Computed values

We ran PBEsol on HSE06 geometries on the Co interstitial (Co_i) in wurtzite gallium nitride (q = +2, S = 3/2, approximately C_3v symmetry) and found that its total net spin on cobalt atoms is 2.20 electrons, its total net spin on gallium atoms is 0.09 electrons and its total net spin on nitrogen atoms is 0.71 electrons.
We ran r2SCAN on HSE06 geometries on a Co-for-Ga substitution (Co_Ga) in IGZO (P2/m, monoclinic) (Ga and Zn arranged in rows, +1 charge state, total spin 3/2, symmetry close to Cs) (remark: the ground state is unsure) and found that its total net spin on cobalt atoms is 2.28 electrons, its total net spin on gallium atoms is 0.01 electrons, its total net spin on indium atoms is 0.00 electrons, its total net spin on oxygen atoms is 0.66 electrons and its total net spin on zinc atoms is 0.05 electrons.
When Co on Si's site in diamond cubic Si (Fd-3m) (charge 0, spin 1/2, about C3v symmetry) is calculated with DD-PBE0 on HSE06 geometries (remark: not fully relaxed; may be spin-contaminated), the total net spin on cobalt atoms is 0.99 electrons and the total net spin on silicon atoms is 0.01 electrons.